Relaxed structures from a DFT study of these cases:
- N on Si's site with added H near the interface of HfO2 on Si(001)
- N on Si's site near the interface of HfO2 on Si(001)

They can include metastable forms and reference structures, such as a clean host or a free molecule. Learned potentials proposed many of the starting structures, and made any amorphous part.

A periodic cell (H4Hf39NO90Si103, charge -1), relaxed in r2SCAN:
237
Lattice="10.8885 0 0 0 10.8885 0 -0.3885 -0.5417 31.6355" pbc="T T T"
O 1.271 9.342 0.154
O 1.128 4.14 0.294
Si 7.597 8.404 0.408
Si 0.12 10.495 0.382
Si 5.321 10.73 0.424
Si 2.363 3.091 0.555
Si 10.819 5.204 0.643
Si 5.786 4.998 0.715
Si 2.341 8.229 0.701
Si 7.387 3.193 0.756
Si 1.18 1.328 1.679
Si 9.278 9.511 1.699
Si 6.463 1.36 1.863
Si 3.92 4.146 1.93
Si 9.242 4.056 1.93
Si 6.632 6.817 1.907
Si 3.868 9.531 1.88
Si 1.074 6.764 1.978
Si 7.946 0.002 3.121
Si 10.659 2.62 3.146
Si 2.48 0.033 3.188
Si 5.21 8.146 3.236
Si 10.559 8.174 3.21
Si 5.139 2.691 3.297
Si 2.519 5.464 3.283
Si 7.978 5.49 3.31
Si 1.117 4.036 4.536
Si 1.077 9.545 4.538
Si 6.588 9.541 4.539
Si 9.277 1.331 4.552
Si 3.784 1.352 4.643
Si 6.547 4.089 4.596
Si 3.833 6.833 4.638
Si 9.302 6.832 4.668
Si 5.205 -0.008 5.923
Si 10.606 -0.017 5.944
Si 7.919 2.709 5.924
Si 10.678 5.417 5.933
Si 2.433 8.191 5.94
Si 2.424 2.719 5.984
Si 5.178 5.44 5.977
Si 7.897 8.191 5.965
Si 1.039 1.364 7.325
Si 6.549 1.353 7.31
Si 3.805 4.077 7.344
Si 9.278 4.08 7.278
Si 1.112 6.788 7.322
Si 6.53 6.831 7.317
Si 9.252 9.529 7.345
Si 3.808 9.552 7.278
Si 2.442 0.017 8.638
Si 7.923 5.454 8.621
Si 7.876 -0.008 8.716
Si 5.181 2.703 8.687
Si 10.561 2.717 8.699
Si 2.45 5.436 8.722
Si 10.615 8.141 8.675
Si 5.143 8.197 8.653
Si 3.783 1.341 10.043
Si 6.583 4.102 9.985
Si 3.822 6.845 10.037
Si 9.247 6.78 10.043
Si 1.101 9.53 9.992
Si 9.192 1.375 10.102
Si 1.058 4.045 10.062
Si 6.471 9.531 10.074
Si 5.261 5.498 11.312
Si 10.641 -0.003 11.356
Si 2.436 2.692 11.428
Si 10.581 5.401 11.423
Si 7.833 8.12 11.384
Si 2.442 8.204 11.391
Si 5.08 -0.013 11.47
Si 7.792 2.749 11.48
Si 3.811 4.236 12.587
Si 9.173 9.572 12.62
Si 1.052 6.845 12.691
Si 1.115 1.261 12.817
Si 6.205 1.541 12.842
Si 9.248 4.044 12.847
Si 6.54 6.752 12.842
Si 3.757 9.484 12.889
Si 7.792 0.152 13.839
Si 2.577 5.6 13.992
Si 10.462 8.12 13.956
Si -0.149 2.707 14.154
Si 5.134 8.075 14.205
Si 2.384 -0.094 14.335
Si 7.856 5.339 14.256
Si 4.733 3.056 14.353
Si 1.71 3.838 15.225
Si 6.565 9.638 15.182
Si 9.181 1.33 15.307
N 3.236 2.794 15.351
Si 9.437 6.625 15.44
Si 0.969 9.278 15.405
Si 6.423 4.033 15.704
Si 3.897 6.663 15.732
Si 3.238 1.253 16.21
Si 8.067 8.318 16.408
Si 10.259 10.549 16.509
Si 0.526 5.592 16.608
Si 1.929 7.533 16.654
Si 5.39 0.082 16.79
Si 7.601 2.303 16.775
O 9.11 9.46 17.174
O 6.546 1.141 17.339
O 6.894 7.712 17.3
Si 5.101 5.101 17.386
O 2.302 1.381 17.559
O 10.554 0.353 17.974
H 8.287 2.891 17.954
O 4.987 9.888 17.974
O 4.165 4.001 18.13
O 0.079 5.232 18.112
H 2.013 7.948 18.076
O 5.907 5.83 18.637
Hf 6.035 7.987 19.085
Hf 1.109 1.302 19.246
Hf 9.275 10.19 19.287
O 7.8 8.915 19.411
O 1.728 10.216 19.526
O -0.2 2.775 19.65
O 3.962 7.901 19.583
Hf 3.748 10.027 19.688
O 8.147 0.871 19.837
O 8.713 6.138 19.841
O 4.417 1.104 19.875
Hf 10.227 4.801 19.891
O 6.117 3.023 20.108
Hf 4.075 3.276 20.06
O 10.217 8.718 20.258
O 2.584 4.642 20.473
Hf 6.958 4.977 20.472
O 8.629 3.751 20.599
O 5.563 9.745 20.615
O 10.599 0.363 20.702
Hf 6.323 0.967 20.734
O 2.203 2.067 20.808
O 6.633 7.143 20.824
O 4.925 5.08 21.06
Hf 3.405 6.615 21.124
Hf 8.522 7.832 21.183
Hf 9.338 1.987 21.293
Hf 0.919 9.558 21.448
O 0.414 5.236 21.501
O 1.592 7.628 21.575
O 2.992 10.131 21.622
O 7.757 9.838 21.865
O 7.457 1.929 22.152
O 4.092 2.904 22.235
Hf 1.778 3.781 22.197
O 4.483 7.692 22.322
O 9.208 6.289 22.429
O -0.116 2.775 22.488
O 6.994 4.907 22.508
O 5.37 0.506 22.614
Hf 3.35 0.901 22.688
Hf 5.819 9.079 22.703
O 10.211 8.662 22.783
O 3.112 5.429 22.926
Hf 0.234 6.714 22.975
Hf 5.091 4.491 23.198
O 1.053 -0.353 23.302
O 7.507 7.943 23.288
O 9.294 0.753 23.405
O 2.096 2.201 23.582
Hf 8.712 9.731 23.707
Hf 6.91 1.482 24.05
O 0.934 5.008 24.04
Hf 7.904 5.989 24.019
Hf 0.28 1.446 24.054
O 1.701 7.694 24.338
O 3.381 -0.246 24.432
O 6.108 3.232 24.377
O 6.759 10.349 24.395
O 5.782 5.974 24.507
O 5.054 8.583 24.729
O 10.009 6.635 24.835
Hf 2.69 5.958 24.927
O 3.73 4.189 25.077
O 8.618 4.397 25.211
Hf 1.726 9.568 25.212
O 0.319 2.836 25.509
O 5.206 1.334 25.559
Hf -0.3 4.779 25.747
O 8.923 9.589 25.703
O 0.827 0.4 25.789
O 8.071 1.485 25.77
Hf 4.862 10.271 25.84
O 7.717 7.004 25.866
Hf 5.737 7.245 26.071
Hf 4.434 2.956 26.406
O 1.483 5.62 26.536
O 3.722 6.819 26.472
Hf 9.483 7.749 26.559
O 0.416 8.706 26.708
O 3.133 9.489 26.742
Hf 7.854 3.266 26.827
O 5.985 4.15 26.899
O 6.297 9.196 27.034
Hf 8.07 -0.157 27.298
Hf 0.539 1.809 27.337
O 2.567 2.669 27.343
O 9.836 3.359 27.34
O 9.972 5.972 27.505
O 9.887 0.472 27.843
O 4.561 0.329 27.909
O 7.158 1.682 28.016
Hf 2.388 6.647 28.094
O 6.165 6.714 28.102
O 8.966 8.873 28.212
O 1.493 0.208 28.55
O 7.881 4.309 28.727
O 3.729 5.271 28.656
Hf -0.012 9.705 28.682
O 4.782 2.934 28.8
Hf 3.181 9.926 28.751
Hf 5.91 4.872 28.873
Hf 10.147 4.606 29.005
O 1.702 8.448 28.979
O 0.585 2.961 29.08
O 6.992 -0.467 29.194
Hf 2.558 3.608 29.152
O 1.261 5.353 29.186
O 4.433 8.443 29.232
Hf 6.406 8.465 29.153
Hf 5.695 1.146 29.267
O 7.476 7.373 30.525
O 10.212 10.261 30.492
O 4.438 -0.02 30.627
O 2.767 2.458 30.775
O 5.379 4.883 30.791
H 7.219 2.302 30.914
O 9.77 5.129 30.886
H 2.617 6.996 31.197
O 6.059 9.041 31.62

A periodic cell (H4Hf39NO90Si103, charge -3), relaxed in r2SCAN:
237
Lattice="10.8885 0 0 0 10.8885 0 -0.3885 -0.5417 31.6355" pbc="T T T"
O 1.306 9.335 0.142
O 1.156 4.137 0.288
Si 7.623 8.391 0.403
Si 0.145 10.477 0.379
Si 5.358 10.727 0.435
Si 2.379 3.074 0.562
Si 10.841 5.193 0.646
Si 7.418 3.183 0.75
Si 5.81 4.983 0.714
Si 2.375 8.221 0.695
Si 1.201 1.312 1.682
Si 9.309 9.491 1.698
Si 6.51 1.348 1.867
Si 9.271 4.042 1.934
Si 3.948 4.124 1.929
Si 6.66 6.803 1.905
Si 3.901 9.52 1.879
Si 1.108 6.754 1.97
Si 7.986 -0.014 3.127
Si 2.513 0.02 3.189
Si 10.687 2.607 3.153
Si 5.242 8.134 3.239
Si 10.595 8.159 3.211
Si 5.181 2.673 3.293
Si 2.55 5.451 3.281
Si 8.007 5.478 3.312
Si 1.149 4.025 4.539
Si 1.112 9.531 4.54
Si 6.623 9.526 4.543
Si 3.831 1.333 4.638
Si 9.312 1.316 4.562
Si 6.578 4.075 4.597
Si 3.864 6.819 4.641
Si 9.337 6.818 4.668
Si 5.241 -0.03 5.937
Si 10.649 -0.029 5.949
Si 7.947 2.693 5.929
Si 10.708 5.404 5.942
Si 2.466 8.177 5.946
Si 2.477 2.708 5.969
Si 5.212 5.427 5.981
Si 7.935 8.176 5.968
Si 6.579 1.341 7.323
Si 1.112 1.35 7.305
Si 9.308 4.062 7.282
Si 1.143 6.779 7.332
Si 6.569 6.813 7.319
Si 3.849 9.522 7.297
Si 9.287 9.519 7.347
Si 3.838 4.067 7.35
Si 2.494 0.007 8.646
Si 7.945 5.432 8.633
Si 7.919 -0.02 8.721
Si 5.206 2.694 8.7
Si 10.635 2.7 8.661
Si 2.483 5.429 8.733
Si 10.647 8.136 8.687
Si 5.185 8.157 8.678
Si 6.61 4.079 10.007
Si 9.271 6.77 10.045
Si 1.147 9.526 9.999
Si 3.82 1.332 10.071
Si 9.287 1.372 10.05
Si 1.082 4.039 10.06
Si 3.866 6.8 10.081
Si 6.496 9.525 10.08
Si 10.681 -0.007 11.362
Si 2.446 2.689 11.433
Si 7.893 2.697 11.405
Si 5.247 5.402 11.397
Si 10.611 5.403 11.429
Si 7.847 8.097 11.383
Si 2.498 8.214 11.4
Si 5.175 0.024 11.488
Si 9.219 9.532 12.608
Si 3.831 4.095 12.718
Si 1.114 6.837 12.687
Si 1.121 1.294 12.839
Si 6.344 1.607 12.801
Si 9.236 4.049 12.82
Si 6.538 6.736 12.849
Si 3.804 9.527 12.889
Si 7.833 0.137 13.759
Si 10.518 8.122 13.932
Si 2.573 5.556 14.003
Si 10.69 2.742 14.156
Si 5.133 8.079 14.208
Si 2.466 -0.005 14.339
Si 7.827 5.318 14.263
Si 4.535 2.803 14.536
Si 6.534 9.701 15.146
Si 9.145 1.331 15.279
Si 1.52 3.955 15.323
Si 9.384 6.698 15.406
Si 0.997 9.347 15.361
N 2.962 2.957 15.578
Si 6.33 3.977 15.63
Si 3.867 6.665 15.723
Si 3.256 1.346 16.218
Si 8.031 8.39 16.348
Si 10.257 10.581 16.471
Si 0.397 5.722 16.588
Si 1.897 7.588 16.625
Si 7.544 2.302 16.732
Si 5.338 0.096 16.781
O 9.103 9.495 17.159
Si 5.107 5.106 17.346
O 6.921 7.739 17.299
O 6.515 1.137 17.351
O 2.388 1.329 17.674
H 8.264 2.882 17.901
O 10.571 0.365 17.958
H 2.01 8.011 18.045
O 5.028 9.879 18.014
O 0.035 5.349 18.13
O 4.187 4.027 18.162
O 5.917 5.845 18.619
Hf 6.024 8.008 19.042
Hf 1.116 1.284 19.23
Hf 9.278 10.187 19.245
O 7.783 8.939 19.427
O 1.705 10.194 19.548
O -0.176 2.8 19.647
O 3.944 7.905 19.591
Hf 3.732 10.03 19.665
O 8.149 0.865 19.816
O 4.402 1.103 19.936
Hf 10.225 4.824 19.868
O 8.698 6.163 19.864
Hf 4.066 3.271 20.033
O 6.102 3.021 20.127
O 10.201 8.719 20.249
Hf 6.932 4.999 20.428
O 8.607 3.763 20.53
O 2.561 4.627 20.472
O 5.529 9.748 20.638
O 10.577 0.359 20.703
Hf 6.33 0.954 20.725
O 2.187 2.04 20.844
O 6.607 7.169 20.817
O 4.905 5.09 21.044
Hf 3.389 6.609 21.103
Hf 9.339 2.014 21.223
Hf 8.501 7.836 21.167
Hf 0.899 9.555 21.439
O 0.397 5.229 21.508
O 1.568 7.623 21.578
O 2.972 10.13 21.627
O 7.712 9.858 21.892
O 7.485 1.928 22.123
O 4.067 2.927 22.235
Hf 1.762 3.765 22.184
O 4.456 7.672 22.326
O 9.193 6.288 22.439
O -0.146 2.758 22.491
O 6.98 4.934 22.478
O 5.379 0.542 22.621
Hf 3.355 0.93 22.634
Hf 5.788 9.065 22.685
O 10.172 8.65 22.774
O 3.095 5.418 22.924
Hf 0.216 6.707 22.968
Hf 5.089 4.491 23.174
O 1 -0.388 23.322
O 7.474 7.935 23.293
O 9.245 0.743 23.478
O 2.078 2.176 23.576
Hf 8.685 9.713 23.708
Hf 0.255 1.43 24.045
Hf 6.927 1.476 24.012
O 0.916 5 24.044
Hf 7.882 5.984 24.007
O 6.147 3.233 24.318
O 1.689 7.681 24.343
O 3.37 -0.247 24.408
O 6.715 10.351 24.42
O 5.758 5.964 24.509
O 5.025 8.571 24.724
O 9.994 6.63 24.84
Hf 2.677 5.938 24.913
O 3.723 4.17 25.085
O 8.601 4.393 25.209
Hf 1.721 9.57 25.182
O 0.291 2.822 25.504
O 5.183 1.363 25.551
Hf 10.569 4.77 25.741
O 8.889 9.576 25.71
O 0.826 0.397 25.794
O 8.036 1.474 25.791
Hf 4.865 10.285 25.8
O 7.694 6.992 25.87
Hf 5.713 7.244 26.066
Hf 4.393 2.941 26.432
O 1.466 5.595 26.531
O 3.701 6.8 26.474
Hf 9.462 7.742 26.554
O 0.394 8.704 26.699
O 3.134 9.482 26.721
Hf 7.828 3.257 26.815
O 5.96 4.133 26.894
O 6.276 9.194 27.033
Hf 8.046 -0.158 27.296
Hf 0.512 1.798 27.33
O 9.811 3.347 27.337
O 2.527 2.662 27.356
O 9.958 5.964 27.506
O 9.871 0.456 27.842
O 4.548 0.339 27.898
O 7.156 1.69 28.042
Hf 2.357 6.622 28.08
O 6.133 6.709 28.105
O 8.949 8.858 28.217
O 1.481 0.194 28.545
O 7.863 4.316 28.72
O 3.701 5.258 28.667
Hf -0.024 9.69 28.668
Hf 3.171 9.91 28.706
O 4.756 2.929 28.798
Hf 5.887 4.864 28.866
Hf 10.112 4.593 29.002
O 1.697 8.429 28.954
O 0.551 2.946 29.087
O 6.981 -0.469 29.187
Hf 2.52 3.597 29.166
O 1.232 5.337 29.186
Hf 6.407 8.461 29.153
Hf 5.677 1.143 29.27
O 4.439 8.47 29.256
O 7.488 7.362 30.515
O 10.223 10.236 30.49
O 4.475 0.001 30.652
O 2.763 2.433 30.769
O 5.388 4.87 30.789
H 7.246 2.297 30.905
O 9.772 5.107 30.893
H 2.65 6.991 31.187
O 6.088 9.033 31.615

A periodic cell (H4Hf39NO90Si103, charge +1), relaxed in r2SCAN:
237
Lattice="10.8885 0 0 0 10.8885 0 -0.3885 -0.5417 31.6355" pbc="T T T"
O 1.312 9.392 0.163
O 1.169 4.188 0.281
Si 7.626 8.422 0.402
Si 0.138 10.518 0.395
Si 5.345 10.742 0.428
Si 2.382 3.115 0.552
Si 10.845 5.233 0.64
Si 7.421 3.221 0.741
Si 5.808 5.016 0.724
Si 2.372 8.262 0.695
Si 1.202 1.36 1.674
Si 9.305 9.528 1.702
Si 6.502 1.383 1.845
Si 9.275 4.08 1.921
Si 3.947 4.16 1.929
Si 6.664 6.842 1.901
Si 3.9 9.554 1.884
Si 1.106 6.795 1.967
Si 7.984 0.034 3.109
Si 10.695 2.655 3.137
Si 2.517 0.073 3.175
Si 5.252 8.177 3.228
Si 10.601 8.204 3.203
Si 5.187 2.713 3.282
Si 2.556 5.496 3.269
Si 8.022 5.524 3.294
Si 9.318 1.364 4.534
Si 1.154 4.071 4.521
Si 1.123 9.583 4.52
Si 6.63 9.575 4.525
Si 3.831 1.385 4.63
Si 6.593 4.123 4.57
Si 3.874 6.866 4.619
Si 9.345 6.865 4.655
Si 5.249 0.023 5.909
Si 10.659 0.026 5.918
Si 7.968 2.75 5.897
Si 5.233 5.481 5.945
Si 10.725 5.458 5.916
Si 2.483 8.231 5.915
Si 7.951 8.234 5.945
Si 2.484 2.771 5.961
Si 1.121 1.392 7.286
Si 6.589 1.405 7.272
Si 9.33 4.114 7.251
Si 3.852 4.151 7.319
Si 1.157 6.842 7.293
Si 6.589 6.863 7.285
Si 3.868 9.569 7.266
Si 9.306 9.579 7.315
Si 2.498 0.027 8.617
Si 5.217 2.76 8.638
Si 10.673 2.776 8.634
Si 7.983 5.499 8.592
Si 5.221 8.218 8.639
Si 10.666 8.193 8.647
Si 7.926 0.052 8.662
Si 2.52 5.539 8.702
Si 6.597 4.168 9.937
Si 3.839 1.381 9.984
Si 9.31 1.418 9.987
Si 1.141 4.134 10.006
Si 9.304 6.834 10.01
Si 1.161 9.545 9.992
Si 6.552 9.569 10.028
Si 3.87 6.942 10.077
Si 10.659 0.006 11.3
Si 2.478 2.726 11.341
Si 7.973 2.858 11.293
Si 5.295 5.544 11.327
Si 5.149 0.027 11.388
Si 10.698 5.509 11.375
Si 7.902 8.169 11.361
Si 2.526 8.334 11.486
Si 6.59 1.433 12.575
Si 3.891 4.13 12.598
Si 9.304 9.533 12.636
Si 1.038 1.399 12.687
Si 9.273 4.204 12.719
Si 1.212 6.832 12.744
Si 6.529 6.891 12.816
Si 3.787 9.786 12.991
Si 5.498 3.035 13.827
Si 7.907 0.057 13.873
Si 10.582 2.764 14.013
Si 10.708 8.227 14
Si 2.625 5.396 14.056
Si 7.969 5.535 14.139
Si 5.106 8.202 14.221
Si 2.334 0.515 14.433
Si 1.487 3.654 15.211
Si 9.235 1.325 15.299
Si 6.506 9.745 15.274
N 2.595 2.108 15.436
Si 9.493 6.787 15.434
Si 1.161 9.503 15.495
Si 6.674 4.091 15.554
Si 3.894 6.642 15.647
Si 8.034 8.383 16.468
Si 0.448 5.612 16.634
Si 1.967 7.541 16.636
Si 10.315 10.595 16.58
Si 7.735 2.356 16.775
Si 5.382 0.275 16.919
Si 3.57 2.084 16.907
Si 5.107 5.016 17.056
O 9.132 9.511 17.208
O 4.193 3.604 17.284
O 6.659 1.24 17.364
O 6.933 7.623 17.351
H 8.416 2.985 17.935
O 10.601 0.405 18.037
O 4.969 10.012 18.027
O 0.055 5.243 18.146
H 2.094 7.865 18.076
O 2.601 1.878 18.215
O 5.65 5.572 18.488
Hf 5.971 7.963 19.086
Hf 9.271 10.188 19.325
Hf 1.08 1.324 19.449
O 7.734 8.949 19.432
O 3.915 7.841 19.568
O 1.685 10.199 19.572
O -0.215 2.778 19.772
O 8.663 6.088 19.826
Hf 3.688 9.953 19.758
O 8.148 0.859 19.883
Hf 10.19 4.782 19.941
O 6.051 2.956 20.031
O 4.424 0.974 20.1
Hf 4.051 3.079 20.314
O 10.141 8.681 20.307
Hf 6.88 4.853 20.447
O 2.554 4.464 20.47
O 5.513 9.588 20.647
O 8.589 3.719 20.658
O 6.566 7 20.683
O 10.545 0.326 20.784
Hf 6.35 0.724 20.852
O 2.148 1.907 21.075
O 4.873 4.98 21.096
Hf 3.371 6.537 21.141
Hf 8.435 7.753 21.136
Hf 9.268 1.952 21.396
O 0.405 5.229 21.518
Hf 0.887 9.522 21.506
O 1.566 7.588 21.582
O 2.98 10 21.683
O 7.597 9.953 21.911
O 7.359 1.889 22.202
O 4.12 2.811 22.314
Hf 1.697 3.752 22.286
O 4.479 7.579 22.319
O 9.186 6.295 22.409
O 6.963 4.889 22.498
O -0.177 2.781 22.566
O 5.287 0.384 22.702
Hf 3.242 0.81 22.771
O 10.208 8.688 22.841
Hf 5.708 9.052 22.806
O 3.068 5.375 22.933
Hf 0.204 6.715 22.998
O 7.45 7.931 23.182
O 1.103 -0.299 23.29
Hf 5.08 4.492 23.258
O 9.287 0.717 23.386
O 2.075 2.211 23.687
Hf 8.65 9.721 23.709
Hf 7.885 5.98 24.014
Hf 0.249 1.433 24.111
Hf 6.811 1.449 24.112
O 0.894 4.997 24.055
O 1.673 7.689 24.346
O 6.087 3.234 24.438
O 3.331 -0.297 24.515
O 5.778 5.972 24.514
O 6.726 10.31 24.499
O 9.973 6.627 24.832
O 4.989 8.555 24.765
Hf 2.651 5.95 24.953
O 3.716 4.203 25.101
O 8.581 4.406 25.211
Hf 1.689 9.536 25.285
O 5.141 1.319 25.579
O 0.286 2.829 25.551
O 8.944 9.6 25.692
O 0.771 0.368 25.819
O 8.052 1.492 25.753
Hf 10.548 4.771 25.771
O 7.688 7.055 25.814
Hf 4.818 10.253 25.912
Hf 5.711 7.223 26.113
Hf 4.401 2.96 26.441
O 1.44 5.628 26.544
O 3.69 6.803 26.485
Hf 9.453 7.75 26.568
Hf 7.811 3.273 26.828
O 0.4 8.661 26.754
O 3.09 9.454 26.806
O 5.95 4.179 26.906
O 6.26 9.169 27.057
Hf 8.046 -0.155 27.287
Hf 0.502 1.805 27.377
O 2.53 2.678 27.363
O 9.788 3.358 27.354
O 9.915 5.966 27.502
O 4.518 0.318 27.933
O 9.845 0.473 27.866
O 7.103 1.678 27.979
Hf 2.349 6.662 28.114
O 6.16 6.716 28.119
O 8.927 8.877 28.206
O 1.455 0.205 28.57
O 7.844 4.301 28.739
O 3.691 5.285 28.68
Hf -0.048 9.704 28.71
O 4.758 2.941 28.789
Hf 3.149 9.919 28.821
Hf 5.879 4.875 28.889
Hf 10.097 4.61 29.017
O 1.67 8.453 29.026
O 0.543 2.969 29.1
O 6.97 -0.451 29.185
Hf 2.516 3.626 29.166
O 1.214 5.365 29.18
Hf 6.394 8.475 29.177
Hf 5.668 1.151 29.271
O 4.417 8.442 29.257
O 7.5 7.386 30.522
O 10.19 10.262 30.512
O 4.427 -0.019 30.637
O 2.774 2.46 30.768
O 5.364 4.899 30.802
H 7.244 2.334 30.898
O 9.761 5.149 30.898
H 2.647 7.033 31.189
O 6.082 9.056 31.606

A periodic cell (H4Hf39NO90Si103, charge +1), relaxed in r2SCAN:
237
Lattice="10.8885 0 0 0 10.8885 0 -0.3885 -0.5417 31.6355" pbc="T T T"
O 1.263 9.34 0.171
O 1.126 4.132 0.296
Si 7.589 8.396 0.412
Si 0.116 10.497 0.395
Si 5.307 10.714 0.433
Si 2.37 3.093 0.548
Si 10.823 5.202 0.647
Si 5.78 4.996 0.719
Si 2.332 8.223 0.71
Si 7.38 3.19 0.758
Si 1.182 1.331 1.681
Si 9.268 9.509 1.701
Si 6.453 1.355 1.86
Si 3.915 4.147 1.936
Si 9.238 4.055 1.928
Si 6.625 6.813 1.915
Si 3.858 9.522 1.893
Si 1.069 6.759 1.99
Si 7.936 -0.001 3.121
Si 10.655 2.619 3.145
Si 2.472 0.031 3.192
Si 5.203 8.14 3.244
Si 10.549 8.171 3.211
Si 5.132 2.686 3.296
Si 2.513 5.46 3.293
Si 7.973 5.485 3.311
Si 9.269 1.33 4.55
Si 1.107 4.034 4.542
Si 1.067 9.542 4.538
Si 6.578 9.541 4.541
Si 3.777 1.35 4.643
Si 6.541 4.085 4.594
Si 3.824 6.831 4.647
Si 9.292 6.832 4.669
Si 5.195 -0.007 5.924
Si 10.595 -0.021 5.941
Si 7.912 2.706 5.925
Si 10.665 5.418 5.934
Si 2.421 8.191 5.943
Si 2.415 2.713 5.986
Si 5.172 5.435 5.977
Si 7.887 8.19 5.965
Si 1.03 1.357 7.323
Si 6.539 1.353 7.309
Si 3.798 4.073 7.343
Si 9.265 4.083 7.279
Si 1.097 6.79 7.324
Si 6.52 6.829 7.314
Si 9.239 9.529 7.344
Si 3.797 9.555 7.277
Si 2.428 0.011 8.644
Si 7.906 5.454 8.625
Si 5.131 8.197 8.644
Si 7.862 -0.009 8.712
Si 5.173 2.702 8.69
Si 10.557 2.718 8.691
Si 2.439 5.432 8.712
Si 10.594 8.14 8.68
Si 3.773 1.341 10.043
Si 6.56 4.112 9.998
Si 3.798 6.852 10.02
Si 1.084 9.523 9.999
Si 9.18 1.387 10.085
Si 1.049 4.046 10.058
Si 9.229 6.777 10.051
Si 6.458 9.525 10.066
Si 10.613 0.007 11.34
Si 5.226 5.523 11.313
Si 2.432 2.703 11.43
Si 10.574 5.393 11.422
Si 7.809 8.114 11.387
Si 2.42 8.181 11.395
Si 5.063 -0.028 11.456
Si 7.799 2.76 11.476
Si 3.812 4.235 12.621
Si 9.163 9.574 12.601
Si 1.04 6.807 12.715
Si 1.118 1.252 12.807
Si 6.237 1.514 12.798
Si 9.257 4.055 12.866
Si 6.504 6.756 12.854
Si 3.738 9.46 12.869
Si 7.784 0.135 13.83
Si 10.464 8.151 13.927
Si 2.556 5.61 14.11
Si 10.668 2.638 14.192
Si 5.085 8.069 14.228
Si 2.376 -0.127 14.307
Si 4.868 2.993 14.273
Si 7.803 5.313 14.253
Si 1.913 3.533 14.869
N 3.344 2.623 15.21
Si 6.471 9.694 15.164
Si 9.114 1.309 15.35
Si 9.241 6.786 15.36
Si 0.915 9.334 15.399
Si 6.409 4.041 15.732
Si 3.872 6.667 15.82
Si 3.239 1.148 16.203
Si 7.931 8.432 16.431
Si 10.207 10.562 16.547
Si 1.946 7.71 16.725
Si 5.355 0.08 16.823
Si 7.565 2.319 16.827
Si 0.112 6.233 16.789
O 9.04 9.488 17.177
O 6.5 1.156 17.347
O 6.806 7.711 17.284
Si 5.083 5.088 17.434
O 2.242 1.388 17.474
O 10.528 0.325 18.005
H 8.276 2.875 18.002
O -0.002 5.237 17.997
O 4.962 9.874 17.974
O 4.141 3.969 18.109
H 2.054 8.156 18.132
O 5.906 5.809 18.656
Hf 6.037 7.966 19.137
Hf 1.111 1.309 19.246
Hf 9.248 10.199 19.349
O 7.817 8.867 19.384
O 1.751 10.233 19.524
O -0.214 2.776 19.587
O 3.972 7.898 19.593
Hf 3.765 10.032 19.728
O 8.728 6.102 19.808
O 8.13 0.896 19.854
O 4.423 1.106 19.854
Hf 10.219 4.764 19.908
O 6.127 3.028 20.108
Hf 4.071 3.284 20.095
O 10.243 8.71 20.243
O 2.601 4.673 20.472
Hf 6.978 4.958 20.525
O 5.601 9.74 20.616
O 10.609 0.369 20.709
O 8.659 3.744 20.671
Hf 6.311 0.994 20.757
O 2.203 2.116 20.755
O 6.664 7.112 20.847
O 4.941 5.075 21.084
Hf 3.419 6.621 21.157
Hf 8.557 7.823 21.199
Hf 9.335 1.958 21.356
O 0.417 5.23 21.483
Hf 0.931 9.554 21.462
O 1.61 7.625 21.573
O 3 10.131 21.638
O 7.862 9.808 21.809
O 7.447 1.924 22.192
O 4.091 2.892 22.234
Hf 1.79 3.789 22.208
O 4.509 7.71 22.336
O 9.218 6.269 22.421
O -0.091 2.778 22.475
O 7.004 4.861 22.549
O 5.364 0.482 22.62
Hf 5.862 9.078 22.721
Hf 3.353 0.864 22.757
O 10.249 8.648 22.772
O 3.118 5.44 22.933
Hf 0.248 6.707 22.982
Hf 5.082 4.492 23.226
O 1.079 -0.338 23.303
O 7.549 7.946 23.281
O 9.334 0.764 23.374
O 2.107 2.214 23.581
Hf 8.756 9.739 23.709
O 0.944 5.006 24.038
Hf 7.926 5.983 24.037
Hf 0.3 1.458 24.072
Hf 6.914 1.475 24.103
O 1.704 7.702 24.335
O 6.837 10.342 24.328
O 6.019 3.198 24.43
O 3.383 -0.24 24.479
O 5.806 5.978 24.509
O 5.097 8.609 24.74
O 10.02 6.634 24.833
Hf 2.695 5.976 24.948
O 3.73 4.212 25.078
O 8.629 4.39 25.227
Hf 1.716 9.558 25.251
O 0.346 2.846 25.52
O 5.261 1.277 25.614
O 8.957 9.594 25.703
O 0.825 0.401 25.792
O 8.104 1.491 25.775
Hf -0.281 4.784 25.761
O 7.74 7.011 25.865
Hf 4.832 10.246 25.912
Hf 5.763 7.246 26.08
Hf 4.494 2.969 26.372
O 1.498 5.645 26.549
O 3.743 6.842 26.467
Hf 9.5 7.75 26.574
O 0.433 8.703 26.723
O 3.113 9.49 26.781
Hf 7.895 3.267 26.875
O 6.025 4.159 26.907
O 6.313 9.193 27.044
Hf 8.094 -0.162 27.316
O 2.616 2.667 27.329
Hf 0.573 1.814 27.352
O 9.876 3.372 27.357
O 9.988 5.975 27.513
O 9.904 0.484 27.854
O 4.567 0.3 27.951
O 7.172 1.668 28.022
Hf 2.434 6.674 28.116
O 6.197 6.713 28.103
O 8.983 8.883 28.215
O 1.503 0.216 28.566
O 3.77 5.276 28.64
O 7.905 4.298 28.749
Hf -0.005 9.715 28.705
O 4.818 2.931 28.803
Hf 3.179 9.932 28.821
Hf 5.938 4.873 28.887
Hf 10.206 4.62 29.021
O 1.698 8.459 29.012
O 0.636 2.973 29.081
Hf 2.612 3.609 29.139
O 6.999 -0.478 29.21
O 1.306 5.366 29.191
O 4.409 8.393 29.207
Hf 6.39 8.457 29.167
Hf 5.714 1.14 29.283
O 7.465 7.362 30.531
O 10.212 10.272 30.507
O 4.412 -0.057 30.627
O 2.792 2.468 30.779
O 5.372 4.884 30.797
H 7.217 2.298 30.917
O 9.79 5.145 30.891
H 2.612 6.991 31.208
O 6.041 9.025 31.62
